Calculated properties

Y$_2$Sc$_2$InN$_5$ (I4/mmm, tetragonal) ((001) plane strained biaxially by -0.8%) was studied in PET-OMAD-S (machine-learned potential), where its energy difference ΔE with respect to the unstrained lattice equals 1.811 meV per atom and its mean in-plane stress (negative in compression) equals -2.902 GPa.